Computed values

* Li2Ag4O3 (P-3m1): GGA-PBE (remark: doubtful: it includes the strain energy of another functional's geometry) formation enthalpy -0.4 eV per atom
* K2AgVSe4 (Fddd, orthorhombic): GGA-PBEsol formation enthalpy -0.8 eV per atom
* Sr6SnGeO2 (Pmma), Pmma order with 67% unlike pairs: optB88-vdW (remark: doubtful: it includes the strain energy of another functional's geometry) formation enthalpy -1.8 eV per atom
* La2Sc2InGa2N7 (Imm2, orthorhombic): r2SCAN meta-GGA formation enthalpy -0.9 eV per atom